{"formula": "wurtzite AlN", "sg": "P63mc", "case": "Li on Al's site next to interstitial H, charge 0, spin 1/2, about Cs symmetry, nucleus: N with 3 Al at 1.82 to 1.85 Å and 1 Li at 1.89 Å, 3.41 Å from the atom with the most spin, mean of 2 alike", "xc": "hybrid DFT (HSE06)", "isotropic ¹⁴N hyperfine coupling a [MHz]": 1.31, "axial ¹⁴N hyperfine coupling b (A∥ = a + 2b) [MHz]": 1.37, "quadrupole coupling eQVzz/h of ¹⁴N [MHz]": -0.58, "field-gradient asymmetry η": 0.21, "net spin on the atom (in its Voronoi cell) [electrons]": 0.024, "net s spin on the atom (in its PAW sphere) [electrons]": 0.001}
{"formula": "wurtzite gallium(III) nitride", "case": "Li_Ga-S_N associate, charge 0, spin 1/2, about Cs symmetry, nucleus: N with 3 Ga at 1.94 to 1.97 Å and 1 Li at 2.23 Å, with the most spin", "xc": "hybrid DFT (HSE06)", "isotropic ¹⁴N hyperfine coupling a [MHz]": 28.3, "axial ¹⁴N hyperfine coupling b (A∥ = a + 2b) [MHz]": 36.6, "quadrupole coupling eQVzz/h of ¹⁴N [MHz]": 4.36, "field-gradient asymmetry η": 0.05, "net spin on the atom (in its Voronoi cell) [electrons]": 0.784, "net s spin on the atom (in its PAW sphere) [electrons]": 0.020}
{"formula": "BN", "sg": "F-43m", "case": "O on N's site next to a vacancy of B, charge -1, spin 1/2, about Cs symmetry, nucleus: N with 3 B at 1.51 to 1.52 Å, with the most spin", "xc": "DD-PBE0 on HSE06 geometries", "isotropic ¹⁴N hyperfine coupling a [MHz]": 52.8, "axial ¹⁴N hyperfine coupling b (A∥ = a + 2b) [MHz]": 33.1, "quadrupole coupling eQVzz/h of ¹⁴N [MHz]": 2.22, "net spin on the atom (in its Voronoi cell) [electrons]": 0.618}
{"formula": "beta-trisilicon tetranitride", "sg": "P63/m, no. 176", "case": "B_Si-Mg_Si associate, charge 0, spin 1/2, about C1 symmetry, nucleus: N with 1 N at 1.44 Å, 1 Si at 1.85 Å and 1 Mg at 2.06 Å, with the most spin", "xc": "r2SCAN on HSE06 geometries", "remark": "in a test radical the isotropic part was over 25% off the all-electron value", "isotropic ¹⁴N hyperfine coupling a [MHz]": 57.0, "axial ¹⁴N hyperfine coupling b (A∥ = a + 2b) [MHz]": 38.1}